Simulation summary

| Compound | Symmetry | Case | Functional | Remark | Result |
|---|---|---|---|---|---|
| gaseous OsOCl2 | - | name: dichlorooxoosmium | G0W0@ωB97X-D3(BJ)//ωB97X-D3(BJ) | not checked against measurements | binding energy of occupied level 1 (counted from the highest, with levels of like energy grouped) 9.2 eV; binding energy of occupied level 2 (counted from the highest, with levels of like energy grouped) 9.7 eV; binding energy of occupied level 3 (counted from the highest, with levels of like energy grouped) 12.3 eV; binding energy of occupied level 4 (counted from the highest, with levels of like energy grouped) 12.7 eV; binding energy of occupied level 5 (counted from the highest, with levels of like energy grouped) 13.1 eV; binding energy of occupied level 6 (counted from the highest, with levels of like energy grouped) 13.4 eV |
| amorphous indium zinc oxide with an atomic In:Zn ratio of 5:1 | - | O atom (neighbours In at 2.01 Å (which has 5 O), In at 2.02 Å (5 O), In at 2.11 Å (6 O)), quench 7, defect-free, rearranged to lower energy, 1 eV broadening, energies calibrated to expt. ZnO peak | r²SCAN with a full core hole | not checked against measurements; a learned potential made the glass | peak cross-section of the O K-edge absorption (1st of 4 peaks) 0.84 Mb; peak cross-section of the O K-edge absorption (2nd of 4 peaks) 0.86 Mb; peak cross-section of the O K-edge absorption (3rd of 4 peaks) 0.67 Mb; peak cross-section of the O K-edge absorption (4th of 4 peaks) 0.34 Mb |
| zinc-blende InP | F-43m | interstitial P, net spin 0 μB at charge +3 and 1 μB at charge +2 | r2SCAN meta-GGA | one charge is never the lowest (negative U); one vibration describes it poorly; from an extrapolated curve; such barriers missed their lab check, and real ones can be far lower | classical capture barrier from the configuration-coordinate curves (electron capture at charge +3) 0.16 eV |
| the reaction Si2H6* → 2 SiH3* on Mo(321) precovered with 6.3 Br per nm² | - | 1.11 nm² cell | RPBE//rev-vdW-DF2 | an adsorbed state may be short-lived; it may split as it lands; the barrier may be far too high, as the path may not begin at the reactant's lowest pose; the layer rearranges into a higher form than its reference, and a lower one may exist; only an estimate, as no saddle converged; the reactant is unbound in this method, so this means little | activation barrier from the adsorbed reactant 0.62 eV |
| formation of Mo(NH₂)(CO)₄* and CO* from Mo(NH₂)(CO)₅* on the Mo/N-terminated (001) facet of β-phase Mo₂N | - | - | harmonic transition-state theory on rev-vdW-DF2 | this method missed its lab check on barriers; only an estimate, as no saddle converged | log10 of the forward rate constant in s⁻¹ (200 °C) 12.2; log10 of the forward rate constant in s⁻¹ (300 °C) 12.3; log10 of the forward rate constant in s⁻¹ (400 °C) 12.4 |
| amorphous indium gallium oxide with an atomic In:Ga ratio of 1:1 | - | O atom (bonded to 2 In and 1 Ga; 2.94 Å from the defect) at an O vacancy (charge 0; the missing O was bonded to 2 In and 1 Ga; nearest metals Ga at 1.6 Å, In at 2.0 Å, In at 2.3 Å, In at 3.6 Å and In at 3.7 Å) | r2SCAN meta-GGA | such values missed their lab check; a learned potential made the glass | quadrupole coupling C_Q of ¹⁷O 5.96 MHz; field-gradient asymmetry η 0.49 |
| amorphous gallium zinc oxide with an atomic Ga:Zn ratio of 1:5 | - | Ga atom (bonded to 4 O; 3.87 Å from the defect) at interstitial H (charge -1; as H on metal; nearest metals Zn at 1.5 Å, Zn at 2.0 Å, Zn at 2.7 Å, Zn at 2.8 Å and Zn at 3.0 Å) | r2SCAN meta-GGA | such values missed their lab check; a learned potential made the glass; usually not the lowest form at this charge; the sign means little, as η is near 1 | quadrupole coupling C_Q of ⁷¹Ga 13.7 MHz; field-gradient asymmetry η 0.92 |
| reaction Ir(CH2CHCHCH2)(Cp)* → Ir(CH2CHCHCH2)* + (Cp)* on Ir(111) precovered with 7.4 O per nm² | - | slab cell with a surface area of 1.61 nm² | rev-vdW-DF2 | DFT didn't follow the whole path | Ir-C distance in the transition state (breaking bond) 2.13 Å; magnitude of the transition state's imaginary frequency (rigid slab) 103 cm-1; net Bader charge on the adsorbate in the transition state 0.76 e; zero-point correction to the forward barrier 0.01 eV |
| hexagonal wurtzite Al₀.₈₆Sc₀.₁₄N(0001) slab between the Ta-terminated (111) surfaces of two TaN electrodes shorted together | - | 8-cation-layer film, minority cations ordered in zigzag chains, NaCl-type TaN electrodes strained to the film's lattice, monodomain, sharp interfaces | r²SCAN+rVV10 | not checked against measurements; an electrode reconstructed | out-of-plane electric field in the film (negative if it opposes the polarization) 1.0 MV/cm |
| InGaZnO₄ (R3m) containing 1.4×10²¹ cm⁻³ of P_Ga defects (11.1% of Ga sites) | - | Ga and Zn in separate layers, periodic neutral dopants, undoped r2SCAN lattice, site symmetry m | r2SCAN meta-GGA | not checked against measurements; the cell's shape limits the site symmetry; another form is close in energy, and other methods may prefer it | mean nearest-neighbor distance of P 1.678 Å; shortest nearest-neighbor distance of P 1.610 Å; longest nearest-neighbor distance of P 1.823 Å; displacement of P from the lattice site 0.04 Å; mean nearest-neighbor distance of the replaced atom in the undoped host 1.932 Å |
| reaction SiH3CH3* → CH3* + SiH3* on Si-terminated MnP-type RhSi(011) (axes b < a < c) precovered with 4.4 CH2CHCH2 per nm² | - | slab cell with a surface area of 1.58 nm² | harmonic transition-state theory on r²SCAN+rVV10//rev-vdW-DF2 | the same calculation in rev-vdW-DF2 missed its lab check on clean surfaces' barriers; the barrier may be too high, as the path starts above the reactants' lowest state; the layer rearranges into a higher form than its reference, and a lower one may exist | log10 of the forward rate constant in s⁻¹ (200 °C) -33.2; log10 of the forward rate constant in s⁻¹ (300 °C) -25.5; log10 of the forward rate constant in s⁻¹ (400 °C) -20.1; log10 of the reaction probability per collision from the gas (300 °C, if the layer doesn't block it) -38.1 |
| gaseous BH(tBu)2 | - | name: bis(tert-butyl)borane | r²SCAN-D4//ωB97X-D3(BJ) | - | adiabatic ionization energy 8.41 eV |
| isolated Sb adatom on the bare GaN(101̄0) surface | - | - | transition-state theory on PBEsol with r²SCAN+rVV10's prefactor | the same calculation in r2SCAN+rVV10 missed its lab check on barriers; the prefactor is assumed, and may be tenfold off | rate per path of hopping in the second easiest direction (25 °C) 3.1e-15 s⁻¹; rate per path of hopping in the second easiest direction (100 °C) 7.8e-10 s⁻¹; rate per path of hopping in the second easiest direction (250 °C) 0.0012 s⁻¹; rate per path of hopping in the second easiest direction (400 °C) 3.0 s⁻¹ |
| GaP(110), otherwise clean | - | reaction H2(g) + Cl* → H* + HCl(g) (exchange with a surface group; the molecule's H atom bonds to the surface group's Cl atom, and the rest of the molecule stays on the surface) at a surface Ga atom, H adsorbed on a neighboring P atom, simulation cell of 1.25 nm² | RPBE//r²SCAN+rVV10 | not checked against measurements | reaction energy (from the separated reactants to the separated products) 0.80 eV; reaction energy (from the separated reactants to the adsorbed products, before desorption) 0.81 eV; desorption energy of the gaseous product 0.00 eV |
| (303̄1) symmetric tilt boundary about the [12̄10] axis in hexagonal close-packed Hf | - | - | r2SCAN meta-GGA | not checked against measurements | work of separation to the crystal's plain, relaxed faces 3.29 J/m²; work of cleaving the perfect crystal on the boundary's planes 4.08 J/m² |
| Al in place of Hf at the 180° domain wall on (010) in polar orthorhombic (Pca21) HfO2 | - | with the tetragonal pattern kept and the polar layers in register, at -1% biaxial strain across the polar axis, charge -1, defect at (0, 0, 0) of the non-polar parent's cell, one defect per 53 Å² of wall | r²SCAN+rVV10 | not checked against measurements; the wall slides freely from some places; the wall is held partway through a step, so it depends on the defects' spacing; uncorrected for its images' field, which can attract the wall | binding energy to the wall (positive if they attract) 0.239 eV |
| a-InGaZnO₄ (cooling rate 3 K/ps) | - | In atom (bonded to 5 O; 3.95 Å from the defect) at an O vacancy (charge +2; the missing O was bonded to 2 In, 1 Ga and 1 Zn; nearest metals Zn at 2.3 Å, Ga at 2.3 Å, In at 2.4 Å, In at 2.4 Å and Zn at 3.7 Å) | r2SCAN meta-GGA | such values missed their lab check, which had only other elements; a learned potential made the glass; the sign means little, as η is near 1 | quadrupole coupling C_Q of ¹¹⁵In 208 MHz; field-gradient asymmetry η 0.95 |
| Mo on 1L 1T-HfSe₂ (one adsorbed atom) | - | - | transition-state theory on r²SCAN+rVV10 | this method missed its lab check on barriers; assumes that the spin changes freely along the path | rate per path of hopping in the easiest direction (25 °C) 1.3e-07 s⁻¹; rate per path of hopping in the easiest direction (100 °C) 0.0011 s⁻¹; rate per path of hopping in the easiest direction (250 °C) 36 s⁻¹; rate per path of hopping in the easiest direction (400 °C) 11000 s⁻¹ |
| Ga substituting for one Ti atom at a depth of 0.2 Å in Si/Ti-terminated Ti₅Si₃(0001) | - | - | rev-vdW-DF2 | this method missed its lab check on pure metals | substitution energy (Ga taken from gaseous GaH3 minus 3/2 H2, Ti returned to solid Ti) -1.33 eV; segregation energy (from the like site 5.1 Å deep, negative if this site is favored) -1.58 eV |
| gaseous SnF2Br | - | name: bromodifluorotin | binary-encounter-Bethe (BEB) theory on G0W0 levels//ωB97X-D3(BJ) | not checked against measurements | total electron-impact ionization cross section at 100 eV 9.42 Å²; total electron-impact ionization cross section at 200 eV 7.70 Å²; total electron-impact ionization cross section at 500 eV 4.66 Å²; total electron-impact ionization cross section at 1000 eV 2.86 Å² |
| TaC | Fm-3m | Ir migration by the vacancy mechanism, on C's site, paired with a vacancy of C | RPBE on r²SCAN geometries | the same calculation in r2SCAN missed its lab check | activation energy of diffusion at a fixed vacancy concentration 2.66 eV |
| vanadium adatom on gold (111) | - | - | transition-state theory on RPBE with r²SCAN+rVV10's prefactor | the same calculation in r2SCAN+rVV10 missed its lab check on barriers; only a scale, as the barrier is under 3 kT | rate per path of hopping in the easiest direction (25 °C) 1.1e+12 s⁻¹; rate per path of hopping in the easiest direction (100 °C) 1.3e+12 s⁻¹; rate per path of hopping in the easiest direction (250 °C) 1.6e+12 s⁻¹; rate per path of hopping in the easiest direction (400 °C) 1.7e+12 s⁻¹ |
| Si(100)-(2×1), with one F on each dimer atom | - | one impact of a neutral 25 eV Ne atom, incident along the normal, on a line that passes 1.31 Å from Si 2.5 Å below the top and 0.63 Å from Si 3.9 Å below the top, slab at 0 K, at the moment of the greatest force on the projectile | PBEsol on r²SCAN geometries | not checked against measurements; one trajectory, not a mean | potential energy (relative to the slab at rest and the projectile far away) 13.74 eV |
| gas-phase protolytic ligand exchange between Ti(CH₃)Cl₃ and (CH₃)₂NNH₂ forming Ti(CH₃N(CH₃)NH)Cl₃ and CH₄ | - | - | PBE0-D3(BJ)//ωB97X-D3(BJ) | the same calculation in ωB97M-V missed its lab check on activation energies | activation enthalpy at 298 K (from separated reactants, singlet path) 25.4 kJ/mol |